formula & symmetry & theory & E_form [eV/atom] & observed \\
\hline
LaSc(BO₃)₂ & R-3 & HSE06 & -3.19 & - \\
Mg₆(NO₃)(OH)₇F₄ & P2₁ & r²SCAN+rVV10 & -2.16 & - \\
Pb₂ZnMoO₆ & Imm2 & r²SCAN+U & -1.68 & - \\
K₂HfReO₆ & R-3m & r²SCAN+rVV10 & -2.45 & - \\
KN₃H & P1 & HSE06 & -0.14 & - \\
La2FeMoO6 & P21/c & r²SCAN+U & -2.89 & - \\
YAg₃Se₃ & P1 & r²SCAN+rVV10 & -0.83 & - \\
RhAsSe & P213 & r²SCAN+D4 & -0.68 & - \\
MoO₂F₂ & Fmm2 & r²SCAN+rVV10 & -2.45 & MoO2F2 (phase not stated): formation enthalpy = -1200 kJ/mol (298 K) \\
K₂InAlSn₄ & Cc & r²SCAN+rVV10 & -0.24 & - \\
Sb₂As₂Te₅S & R3m & rev-vdW-DF2 & -0.08 & - \\
Co₅Si₉P & P-1 & r²SCAN & -0.40 & - \\